Zn2Cd2S3Se (space group P4/mmm)
functional: BEEF-vdW
density of states within about 0.2 eV of the Fermi level: 0.216 states/eV per atom

AgY (space group Cmcm)
functional: AM05
density of states within about 0.2 eV of the Fermi level: 0.945 states/eV per atom
mean Fermi velocity: 3.133 10⁵ m/s